Calculated properties

Crystal	Symmetry	Functional	Remark	Compression modulus [GPa]
Si4CGe3	P3m1	r2SCAN meta-GGA	-	94
rhombohedral Co2BO3F	R-3c, #167	r2SCAN meta-GGA	not the ground state	87
monoclinic ScWN3	C2/m, #12	MACE-MPA-0 (machine-learned potential)	doubtful: it relaxed to a cell whose proportions differ from the given one's by over 8%	132
antiperovskite Y3TlC	-	PET-OMat-S (machine-learned potential)	-	76